An N atom (in C2H6N; bonded to 2 C, and to 2 W of the surface) of the adsorbed product of the step Hf(NMe2)4 → Hf(NMe2)3* + NMe2* on pristine tungsten (110) substrate (adsorption density 0.88 nm⁻²) was studied in RPBE ΔSCF on r2SCAN+rVV10 geometries (remark: not checked against measurements; the product may have lower forms), where its core-level N 1s binding-energy shift (relative to N bonded to 2 C and Hf in gaseous Hf(NMe2)4, after adding the adsorbate-free surface's work function) equals 0.46 eV.

the surface reaction cyclo[CH(CH$_3$)CH$_2$CH$_2$CH$_2$CH$_2$](ads) → cyclo[C(CH$_3$)CH$_2$CH$_2$CH$_2$CH$_2$](ads) + H(ads) on Ru(0001) was studied in RPBE//rev-vdW-DF2, where its energy of the transition state relative to the gas-phase reactant equals 1.64 eV.

the reaction Rh(MeCp)(chd)(g) + 1/2 chd(g) → Rh(s) + 5/2 C6H6(g) + 2 H2(g) (chd: 1,3-cyclohexadiene) was studied in CCSD(T) with measured sublimation enthalpies, where its reaction enthalpy at 298 K equals -0.41 eV.

Within optB88-vdW//rev-vdW-DF2, breakup of surface-bound B2 into 2 adsorbed B on Al$_3$Ti(110) terminated by Al (remark: not checked against measurements; the surface itself rearranges) is found to have a reaction energy (each species adsorbed separately) of 1.77 eV.